Relaxed structures from a DFT study of Sn on Al's site at the threading mixed (a+c) dislocation in AlN (P63mc)

They can include metastable forms and reference structures, such as a clean host or a free molecule. Learned potentials proposed many of the starting structures, and made any amorphous part.

The defect in the dipole's cell (Al335N336Sn, charge +1), relaxed in r2SCAN:
672
Lattice="18.421 -18.8895 1.8583 18.7425 18.8895 -2.6399 0 0 9.9566" pbc="T T T"
N 13.556 11.776 -1.683
N 22.891 11.659 -1.555
N 16.712 11.739 -1.469
Al 27.481 7.243 -1.421
N 19.831 11.697 -1.43
N 15.318 14.498 -1.358
Al 25.934 9.86 -1.28
N 18.471 14.418 -1.25
N 21.555 14.378 -1.287
Al 24.429 7.215 -1.087
Al 13.507 9.924 -1.135
Al 26.061 4.591 -1.049
Al 15.114 7.196 -0.993
Al 22.872 9.876 -1.007
Al 24.459 12.524 -1.029
N 20.385 17.098 -0.98
N 17.301 17.152 -0.968
Al 18.26 7.211 -0.883
Al 21.364 7.204 -0.913
Al 16.66 9.914 -0.938
Al 19.787 9.895 -0.894
Al 15.154 12.648 -0.924
Al 27.897 2.057 -0.761
Al 16.835 4.511 -0.794
Al 19.956 4.518 -0.767
Al 23.03 4.526 -0.841
Al 18.306 12.598 -0.795
Al 21.406 12.571 -0.828
Al 31.438 1.251 -0.651
Al 24.838 1.87 -0.666
Al 34.504 0.984 -0.644
Al 18.679 1.818 -0.574
Al 21.764 1.823 -0.596
Al 16.972 15.333 -0.599
Al 20.072 15.284 -0.58
Al 29.579 -0.407 -0.504
Al 23.569 -0.868 -0.37
Al 26.611 -0.743 -0.368
N 31.869 4.675 -0.329
Al 18.905 18.01 -0.277
Al 25.392 -3.549 -0.093
Al 9.44 0.449 -0.072
Al 33.415 3.708 -0.103
N 30.507 -4.333 -0.002
N 7.098 4.415 -0.013
Sn 28.655 -3.376 0.068
Al 6.551 0.776 0.053
Al 3.496 0.867 0.059
Al 27.166 -6.28 0.209
Al 13.177 -3.685 0.229
N 28.962 4.66 0.306
N 8.838 7.104 0.311
Al 5.432 3.536 0.388
N 10.376 4.271 0.483
N 27.43 7.258 0.459
N 10.409 9.923 0.473
Al 30.379 -6.183 0.587
N 8.715 -4.668 0.623
Al 8.621 3.43 0.604
N 25.893 9.885 0.605
Al 11.766 -6.374 0.7
Al 30.534 3.912 0.689
Al 7.196 6.206 0.706
N 11.966 7.117 0.663
N 7.169 -7.274 0.781
N 26.047 4.563 0.831
N 24.409 7.214 0.8
N 13.524 9.94 0.78
N 32.637 -1.591 0.921
Al 29.008 6.417 0.871
N 15.128 7.189 0.919
N 22.847 9.89 0.885
N 24.408 12.562 0.859
Al 10.254 -9.019 0.965
Al 10.27 -3.877 0.989
N 13.679 4.409 0.968
Al 10.364 6.12 1.05
N 18.269 7.206 1.02
N 21.363 7.201 0.982
Al 27.467 9.014 1.03
N 16.665 9.922 0.969
N 19.778 9.905 1.005
N 15.162 12.668 0.984
Al 32.293 -3.405 1.142
N 27.955 1.96 1.122
N 16.856 4.492 1.113
N 19.974 4.504 1.133
N 23.043 4.508 1.051
N 18.287 12.62 1.107
N 21.37 12.598 1.068
Al 8.742 -6.415 1.193
N 5.817 -4.575 1.158
N 31.453 1.347 1.242
N 24.878 1.825 1.234
Al 11.94 8.967 1.21
N 34.51 1.028 1.259
N 12.503 1.609 1.33
N 15.608 1.76 1.317
N 18.705 1.798 1.328
N 21.794 1.801 1.305
Al 25.976 6.353 1.301
N 20.017 15.32 1.32
N 16.918 15.357 1.304
N 29.549 -0.549 1.358
Al 27.613 3.754 1.385
Al 13.558 6.253 1.425
Al 24.405 8.989 1.364
Al 13.536 11.767 1.382
N 7.792 -1.97 1.493
N 20.526 -0.909 1.539
N 23.608 -0.898 1.529
N 26.672 -0.832 1.525
Al 12.163 3.435 1.545
Al 22.925 6.308 1.542
Al 15.083 9.013 1.469
Al 22.909 11.654 1.534
N 4.722 -1.836 1.599
N 11.32 -1.334 1.63
N 14.354 -0.998 1.634
N 17.441 -0.921 1.571
Al 34.27 -0.799 1.609
Al 24.611 3.639 1.644
Al 16.716 6.31 1.602
Al 19.839 6.31 1.636
Al 18.225 9.009 1.585
Al 21.331 8.99 1.551
Al 16.702 11.719 1.602
Al 19.831 11.685 1.649
N 18.853 18.05 1.62
N 22.324 -14.388 1.71
N 19.207 -14.339 1.723
Al 7.38 -3.75 1.72
N 22.345 -3.616 1.743
Al 15.323 3.578 1.721
Al 15.292 14.447 1.71
N 19.245 -3.616 1.758
N 25.482 -3.587 1.814
Al 31.309 -0.517 1.769
N 9.414 0.483 1.79
Al 18.451 3.611 1.779
Al 21.547 3.612 1.756
N 33.384 3.776 1.765
Al 18.451 14.39 1.825
Al 21.542 14.356 1.796
Al 18.844 -17.98 1.942
N 16.152 -14.272 1.875
N 20.933 -11.687 1.872
N 24.081 -11.735 1.935
N 22.551 -9.019 1.94
N 20.941 -6.317 1.88
N 24.067 -6.317 1.925
N 16.175 -3.637 1.863
N 6.56 0.817 1.942
Al 23.375 0.924 1.948
Al 26.486 1.018 1.894
Al 29.626 1.476 1.944
N 17.834 -11.646 1.966
N 19.431 -8.993 1.958
N 17.843 -6.311 1.96
Al 4.391 -3.645 1.974
Al 14.129 0.83 2.011
N 3.513 0.896 1.957
Al 17.198 0.895 1.994
Al 20.283 0.906 1.98
Al 33.055 1.992 2.029
N 16.341 -8.983 2.124
N 25.697 -9.024 2.067
N 27.217 -6.25 2.116
N 13.153 -3.762 2.096
N 28.662 -3.45 2.133
Al 17.287 17.119 2.107
Al 20.363 17.071 2.096
Al 20.733 -15.297 2.211
N 14.765 -11.612 2.233
N 14.778 -6.345 2.179
Al 19.016 -1.804 2.213
Al 22.099 -1.797 2.193
Al 25.19 -1.752 2.214
Al 11.173 0.519 2.177
Al 17.665 -15.258 2.289
Al 15.947 -1.827 2.283
Al 28.287 -1.574 2.276
Al 9.487 -1.493 2.331
Al 6.342 -1.019 2.275
Al 3.241 -0.925 2.33
N 5.454 3.573 2.295
Al 19.373 -12.581 2.447
Al 22.474 -12.618 2.425
N 13.266 -8.976 2.438
Al 20.811 -4.508 2.383
Al 23.927 -4.496 2.413
Al 12.9 -1.972 2.392
Al 20.982 -9.904 2.513
Al 19.403 -7.201 2.525
Al 22.504 -7.213 2.501
N 30.416 -6.137 2.501
Al 17.739 -4.509 2.453
N 8.637 3.437 2.495
N 30.397 3.674 2.456
Al 16.318 -12.536 2.631
Al 17.899 -9.88 2.614
Al 24.103 -9.933 2.563
Al 25.64 -7.2 2.615
N 11.715 -6.345 2.578
Al 14.718 -4.555 2.649
Al 27.086 -4.421 2.604
Al 8.193 1.591 2.65
N 7.226 6.227 2.615
N 11.724 -11.598 2.651
Al 16.343 -7.206 2.687
Al 5.112 1.742 2.654
Al 2.032 1.801 2.656
Al 27.246 -9.949 2.762
N 10.204 -8.996 2.846
N 10.143 -3.661 2.761
Al 31.951 4.588 2.782
N 28.956 6.359 2.75
Al 14.838 -9.857 2.869
Al 28.801 -7.125 2.887
N 27.422 8.982 2.913
Al 13.294 -12.481 3.02
Al 13.295 -7.21 3.002
N 32.189 -3.442 3.009
N 10.419 6.125 2.972
N 8.687 -6.362 3.072
Al 11.702 -4.556 3.095
Al 30.49 -4.325 3.141
Al 7.101 4.373 3.05
N 11.974 8.961 3.127
N 27.517 3.669 3.25
N 25.926 6.314 3.187
Al 11.787 -9.853 3.252
N 13.584 6.242 3.335
N 24.369 8.969 3.252
N 13.549 11.788 3.296
Al 10.261 -7.248 3.44
N 12.142 3.448 3.436
Al 29.081 4.621 3.425
N 22.887 6.282 3.436
Al 8.808 7.085 3.371
N 15.097 9.017 3.379
N 21.312 8.983 3.447
N 22.891 11.658 3.424
N 34.226 -0.765 3.5
N 24.549 3.594 3.534
N 16.712 6.298 3.507
N 19.815 6.293 3.536
N 18.221 9.01 3.488
Al 10.381 9.904 3.537
N 16.709 11.741 3.51
N 19.83 11.698 3.548
N 7.28 -3.665 3.586
N 31.288 -0.537 3.64
N 15.301 3.559 3.628
Al 10.419 4.293 3.568
Al 27.482 7.24 3.558
N 15.311 14.502 3.621
Al 8.833 -4.626 3.741
N 18.418 3.586 3.683
N 21.502 3.579 3.654
Al 11.949 7.12 3.723
Al 25.934 9.858 3.699
N 18.468 14.419 3.729
N 21.554 14.378 3.691
N 18.857 -17.949 3.843
N 23.33 0.882 3.848
N 26.435 0.959 3.793
N 29.554 1.346 3.826
Al 13.503 9.933 3.84
Al 7.217 -7.255 3.879
N 4.321 -3.599 3.866
N 14.102 0.796 3.906
N 17.164 0.861 3.893
N 20.242 0.872 3.881
N 33.034 2.046 3.909
Al 26.062 4.586 3.929
Al 24.43 7.213 3.891
Al 24.459 12.523 3.95
Al 32.641 -1.642 3.992
Al 13.656 4.449 4.029
Al 15.113 7.198 3.984
Al 16.658 9.916 4.041
Al 22.872 9.875 3.971
N 20.384 17.098 3.998
N 17.3 17.154 4.01
N 20.748 -15.269 4.113
N 18.978 -1.838 4.112
N 22.066 -1.832 4.094
N 25.163 -1.794 4.112
N 11.154 0.55 4.052
Al 23.032 4.524 4.137
Al 18.26 7.212 4.095
Al 21.365 7.204 4.065
Al 19.787 9.895 4.084
Al 21.406 12.571 4.15
Al 15.148 12.652 4.054
N 17.666 -15.227 4.184
N 15.907 -1.866 4.179
N 28.252 -1.665 4.153
N 9.429 -1.385 4.233
N 6.282 -0.965 4.177
N 3.183 -0.879 4.231
Al 27.897 2.04 4.222
Al 16.835 4.512 4.184
Al 19.956 4.518 4.211
Al 18.304 12.599 4.183
N 19.371 -12.561 4.343
N 22.487 -12.594 4.328
Al 5.831 -4.597 4.256
N 17.699 -4.537 4.347
N 20.786 -4.53 4.282
N 23.92 -4.516 4.318
N 12.881 -2.026 4.271
Al 34.501 0.984 4.335
Al 31.427 1.238 4.326
Al 24.844 1.86 4.311
N 20.979 -9.894 4.412
N 19.381 -7.209 4.421
N 22.501 -7.217 4.405
Al 12.503 1.672 4.401
Al 15.591 1.789 4.391
Al 18.68 1.817 4.404
Al 21.766 1.821 4.382
Al 16.966 15.335 4.379
Al 20.071 15.285 4.398
N 16.298 -12.516 4.517
N 17.878 -9.874 4.506
N 24.117 -9.924 4.47
N 25.658 -7.206 4.525
N 14.658 -4.591 4.533
N 27.111 -4.441 4.508
Al 29.578 -0.462 4.494
N 8.141 1.656 4.54
Al 17.379 -17.038 4.569
N 16.301 -7.22 4.577
Al 7.739 -2.045 4.592
Al 17.422 -0.897 4.649
Al 20.5 -0.889 4.616
Al 23.579 -0.872 4.608
Al 26.642 -0.782 4.614
N 1.984 1.844 4.555
N 5.069 1.79 4.553
N 31.863 4.671 4.645
N 27.276 -9.953 4.678
Al 4.693 -1.868 4.677
Al 11.291 -1.215 4.726
Al 14.339 -0.956 4.71
Al 18.904 18.011 4.701
Al 19.245 -14.372 4.805
Al 22.346 -14.418 4.784
N 14.798 -9.869 4.755
N 28.834 -7.138 4.801
Al 19.228 -3.599 4.836
Al 22.318 -3.598 4.816
N 13.243 -12.517 4.898
Al 20.946 -11.7 4.95
N 13.239 -7.239 4.886
Al 16.172 -3.611 4.948
Al 25.437 -3.553 4.888
Al 9.44 0.449 4.906
Al 33.411 3.706 4.872
Al 16.211 -14.312 4.968
Al 24.075 -11.75 5.004
Al 19.439 -8.992 5.039
Al 22.543 -9.018 5.014
Al 17.847 -6.299 5.043
Al 20.93 -6.306 4.958
Al 24.045 -6.306 4.999
N 11.619 -4.636 4.963
N 30.381 -4.292 5.012
Al 6.551 0.776 5.031
Al 3.495 0.867 5.037
N 7.097 4.415 4.966
Al 17.868 -11.661 5.052
N 11.74 -9.881 5.134
Al 25.674 -9.031 5.134
Al 28.648 -3.458 5.129
Al 16.367 -8.983 5.213
Al 27.188 -6.259 5.18
Al 13.178 -3.686 5.207
Al 14.818 -11.638 5.326
N 10.204 -7.281 5.319
Al 14.799 -6.324 5.273
N 28.966 4.657 5.285
N 8.838 7.103 5.289
Al 5.431 3.536 5.366
N 27.431 7.257 5.437
Al 13.31 -8.987 5.532
Al 30.363 -6.148 5.548
N 10.376 4.27 5.462
N 10.409 9.921 5.455
N 8.715 -4.668 5.602
Al 8.621 3.43 5.582
N 11.967 7.116 5.641
N 25.893 9.885 5.583
Al 11.766 -6.375 5.678
Al 30.538 3.904 5.676
Al 7.196 6.205 5.684
Al 11.785 -11.626 5.75
N 7.169 -7.275 5.76
N 26.046 4.566 5.808
Al 29.01 6.415 5.848
N 24.409 7.215 5.778
N 13.525 9.937 5.757
N 24.408 12.562 5.837
Al 10.254 -9.02 5.943
N 32.634 -1.578 5.897
N 13.679 4.409 5.947
N 15.128 7.188 5.897
N 16.665 9.922 5.948
N 22.847 9.891 5.863
Al 10.27 -3.878 5.967
N 23.041 4.51 6.028
Al 10.364 6.12 6.028
N 18.268 7.207 5.998
N 21.362 7.202 5.961
Al 27.467 9.014 6.008
N 19.777 9.905 5.983
N 21.37 12.598 6.046
N 15.159 12.668 5.964
N 5.817 -4.575 6.136
Al 32.267 -3.396 6.089
N 27.949 1.967 6.103
N 16.856 4.492 6.091
N 19.973 4.504 6.111
N 18.287 12.62 6.085
Al 8.742 -6.416 6.171
N 34.51 1.032 6.239
N 31.456 1.371 6.218
N 24.872 1.831 6.21
Al 11.941 8.965 6.187
N 12.503 1.609 6.308
N 15.608 1.76 6.295
N 18.704 1.798 6.306
N 21.792 1.802 6.283
Al 25.976 6.355 6.279
Al 24.405 8.99 6.342
N 20.017 15.32 6.298
N 16.918 15.357 6.282
N 29.557 -0.49 6.355
Al 27.612 3.758 6.36
Al 13.558 6.253 6.403
Al 15.084 9.012 6.446
Al 13.537 11.76 6.356
N 17.331 -16.996 6.466
N 7.792 -1.97 6.471
N 17.44 -0.921 6.549
N 20.523 -0.908 6.517
N 23.601 -0.895 6.507
N 26.647 -0.813 6.498
Al 12.162 3.435 6.523
Al 22.924 6.31 6.52
Al 21.331 8.99 6.529
Al 22.909 11.654 6.513
N 4.722 -1.836 6.577
N 11.32 -1.333 6.609
N 14.354 -0.998 6.613
Al 34.268 -0.797 6.588
Al 24.609 3.642 6.62
Al 16.717 6.309 6.58
Al 19.838 6.31 6.614
Al 18.225 9.009 6.563
Al 16.702 11.719 6.579
Al 19.831 11.685 6.627
N 18.853 18.05 6.599
N 22.323 -14.388 6.688
N 19.206 -14.34 6.701
Al 7.38 -3.751 6.699
N 19.243 -3.616 6.736
N 22.339 -3.616 6.72
Al 31.317 -0.498 6.75
Al 15.323 3.578 6.699
Al 21.546 3.613 6.734
N 33.385 3.785 6.742
Al 15.29 14.45 6.682
N 20.932 -11.687 6.85
N 16.174 -3.637 6.841
N 25.457 -3.58 6.789
N 9.413 0.482 6.768
Al 18.451 3.611 6.757
Al 18.451 14.39 6.802
Al 21.543 14.356 6.775
Al 18.843 -17.98 6.92
N 16.149 -14.273 6.854
N 24.081 -11.736 6.913
N 17.834 -11.647 6.944
N 19.43 -8.993 6.936
N 22.55 -9.019 6.918
N 17.843 -6.312 6.938
N 20.94 -6.318 6.859
N 24.066 -6.318 6.905
N 6.56 0.817 6.92
N 3.513 0.896 6.935
Al 23.372 0.926 6.924
Al 26.477 1.025 6.865
Al 29.619 1.464 6.914
N 25.695 -9.027 7.045
Al 4.391 -3.645 6.952
N 28.634 -3.444 7.038
Al 14.128 0.83 6.989
Al 17.197 0.895 6.972
Al 20.281 0.907 6.958
Al 33.059 2.002 7.007
N 16.341 -8.984 7.102
N 27.216 -6.265 7.086
N 13.152 -3.762 7.074
Al 28.277 -1.576 7.136
Al 17.287 17.118 7.085
Al 20.363 17.071 7.074
Al 20.732 -15.297 7.189
N 14.764 -11.613 7.211
N 14.778 -6.345 7.157
Al 19.014 -1.804 7.19
Al 22.094 -1.797 7.169
Al 25.181 -1.747 7.186
Al 11.173 0.519 7.155
Al 17.664 -15.258 7.267
Al 15.946 -1.828 7.261
Al 9.487 -1.493 7.309
Al 6.342 -1.02 7.253
Al 3.241 -0.925 7.309
N 5.454 3.573 7.273
Al 19.373 -12.582 7.425
Al 22.473 -12.619 7.403
N 13.266 -8.976 7.416
Al 17.738 -4.509 7.431
Al 20.807 -4.508 7.36
Al 23.916 -4.496 7.386
Al 12.899 -1.972 7.37
N 30.4 3.695 7.443
Al 20.981 -9.904 7.491
Al 24.103 -9.934 7.54
Al 19.403 -7.202 7.503
Al 22.502 -7.214 7.478
N 30.417 -6.153 7.471
Al 27.071 -4.418 7.486
N 8.637 3.437 7.473
Al 16.317 -12.537 7.609
N 11.723 -11.598 7.629
Al 17.899 -9.881 7.592
Al 25.64 -7.202 7.588
N 11.714 -6.345 7.557
Al 14.717 -4.555 7.627
Al 8.193 1.591 7.628
Al 5.112 1.742 7.632
Al 2.032 1.801 7.634
N 7.225 6.226 7.593
Al 27.245 -9.95 7.74
Al 16.343 -7.206 7.666
N 10.143 -3.661 7.739
N 28.955 6.367 7.728
Al 14.838 -9.858 7.847
N 10.204 -8.996 7.824
Al 31.954 4.598 7.763
Al 28.797 -7.125 7.857
N 27.422 8.985 7.891
Al 13.293 -12.484 7.997
Al 13.295 -7.21 7.98
N 8.687 -6.362 8.05
Al 30.523 -4.348 8.044
N 32.197 -3.435 7.96
Al 7.101 4.373 8.028
N 10.419 6.125 7.95
Al 11.702 -4.555 8.073
N 11.973 8.961 8.105
Al 11.787 -9.853 8.231
N 27.516 3.68 8.226
N 25.925 6.318 8.165
N 24.368 8.971 8.231
N 13.584 6.241 8.314
Al 8.808 7.084 8.35
Al 10.261 -7.248 8.418
N 12.142 3.448 8.414
Al 29.08 4.63 8.401
N 22.886 6.284 8.414
N 15.099 9.013 8.357
N 21.312 8.983 8.425
N 34.223 -0.765 8.48
N 24.547 3.599 8.511
Al 10.419 4.292 8.546
N 16.712 6.297 8.485
N 19.815 6.293 8.514
N 18.221 9.009 8.466
Al 10.38 9.902 8.514
N 7.28 -3.665 8.565
N 31.291 -0.527 8.624
N 15.301 3.559 8.606
N 21.501 3.58 8.633
Al 8.833 -4.625 8.719
N 18.418 3.586 8.661
Al 11.948 7.119 8.701
N 18.857 -17.949 8.821
N 4.321 -3.599 8.844
N 23.328 0.885 8.826
N 26.429 0.981 8.769
N 29.566 1.383 8.807
Al 7.217 -7.255 8.857
N 14.102 0.796 8.885
N 17.163 0.862 8.871
N 20.241 0.872 8.859
N 33.042 2.053 8.889
Al 32.638 -1.646 8.97
N 28.222 -1.545 9.022
N 11.154 0.551 9.03
Al 13.656 4.449 9.008
N 20.748 -15.27 9.091
N 18.976 -1.838 9.09
N 22.061 -1.832 9.071
N 25.156 -1.787 9.092
N 17.667 -15.226 9.162
Al 5.831 -4.597 9.234
N 12.88 -2.026 9.249
N 15.907 -1.866 9.157
N 9.429 -1.385 9.211
N 6.282 -0.965 9.156
N 3.183 -0.879 9.209
N 19.372 -12.561 9.322
N 22.486 -12.595 9.306
N 17.697 -4.537 9.325
N 20.779 -4.531 9.26
N 23.898 -4.519 9.294
N 20.977 -9.895 9.391
N 24.115 -9.926 9.448
N 19.38 -7.21 9.399
N 22.496 -7.22 9.382
N 27.013 -4.486 9.41
Al 12.503 1.672 9.379
Al 15.59 1.789 9.369
Al 17.38 -17.037 9.548
N 16.299 -12.513 9.495
N 17.878 -9.873 9.484
N 25.649 -7.214 9.503
N 14.657 -4.59 9.512
N 8.141 1.656 9.519
N 1.985 1.844 9.533
N 5.069 1.79 9.532
N 16.301 -7.22 9.555
Al 7.739 -2.045 9.571
Al 17.42 -0.897 9.627
Al 20.497 -0.889 9.594
N 27.275 -9.953 9.657
N 14.798 -9.866 9.733
Al 4.693 -1.868 9.655
Al 11.291 -1.215 9.704
Al 14.339 -0.956 9.689
Al 19.246 -14.372 9.783
Al 22.346 -14.418 9.763
N 28.83 -7.126 9.782
Al 19.224 -3.598 9.815
Al 22.305 -3.597 9.796
Al 16.212 -14.309 9.946
N 13.245 -12.51 9.875
Al 20.946 -11.701 9.928
N 13.238 -7.238 9.864
Al 20.927 -6.307 9.936
N 11.618 -4.635 9.941
Al 16.171 -3.611 9.926
Al 24.074 -11.752 9.982
Al 17.869 -11.66 10.031
Al 19.439 -8.992 10.017
Al 22.541 -9.02 9.992
Al 17.846 -6.299 10.022
Al 24.037 -6.309 9.977
N 11.74 -9.879 10.112
Al 25.669 -9.037 10.113
Al 16.368 -8.981 10.191
Al 14.819 -11.634 10.304
N 10.203 -7.28 10.298
Al 14.798 -6.324 10.251
Al 13.31 -8.986 10.51
Al 11.785 -11.623 10.728
N 17.333 -16.996 11.444
